Computed values

hexagonal zinc monoxide in P6$_3$mc, #186, wurtzite-type, uniaxial tensile stress ∥ [0001] added to a fixed isotropic tension of 2 GPa, cell otherwise relaxed, stress and strain taken from the prestressed state by DFT-r2SCAN → effective elastic modulus of the slowest sound wave at tensile strain ε = 15% 21.3 GPa